formula & space group & case & method & remark & result \\
\hline
SrMoF$_{6}$ & I4/m & +2% axial strain in the [110] direction & vdW-DF-C09 & - & density of states within about 0.2 eV of the Fermi energy 0.947 states/eV per atom; spin polarization near E$_{F}$ 100 %; largest local spin magnetic moment μ$_{spin}$ 1.618 μ_B \\
Sr$_{2}$ScO$_{4}$ & I4/mmm & - & LAK & doubtful: the average over energy may be far from the value at the Fermi level itself, and can even change the other way & density of states within about 0.2 eV of the Fermi energy 1.250 states/eV per atom \\
MgLaScCd & F-43m & - & HSE & - & density of states within about 0.2 eV of the Fermi energy 0.858 states/eV per atom; avg. Fermi velocity v$_{F}$ 3.154 10⁵ m/s; shear modulus (VRH average) 26.40 GPa; isotropic Young's modulus in the Voigt–Reuss–Hill (VRH) scheme 67.22 GPa; elastic stiffness c11 66.51 GPa; elastic stiffness c12 40.84 GPa \\
Zn2Pb2Bi3As & C2 & - & WC & - & density of states within about 0.2 eV of the Fermi energy 0.184 states/eV per atom \\
CaMgAg$_{4}$ & F-43m & - & WC & - & density of states within about 0.2 eV of the Fermi energy 0.518 states/eV per atom \\
Ba$_{2}$Mn$_{4}$PbGe$_{3}$ & Amm2 & - & GGA-PBEsol & - & density of states within about 0.2 eV of the Fermi energy 0.536 states/eV per atom; spin polarization near E$_{F}$ -19.10 %; largest local spin magnetic moment μ$_{spin}$ 2.194 μ_B \\
BaSrCa$_{2}$Li & P4/mmm & at the lattice parameters of BaSrCa$_{2}$Cu & GGA-PBEsol & - & density of states within about 0.2 eV of the Fermi energy 1.435 states/eV per atom; free-carrier plasma energy averaged over all directions 1.855 eV; unscreened plasma energy in the basal plane 1.840 eV; Drude plasma energy ħω_p along the c axis 1.884 eV; product of resistivity and electron mean free path, averaged over directions 29.47 10⁻¹⁶ Ω m²; bulk resistivity × MFP, basal plane 29.97 10⁻¹⁶ Ω m² \\
RhPdCuAl & F-43m & +2% (111) biaxial strain & r2SCAN+D3(BJ) & - & density of states within about 0.2 eV of the Fermi energy 0.255 states/eV per atom; avg. Fermi velocity v$_{F}$ 6.771 10⁵ m/s; energy difference ΔE with respect to the unstrained lattice 12.36 meV/atom; average in-plane stress (tensile positive) 7.363 GPa \\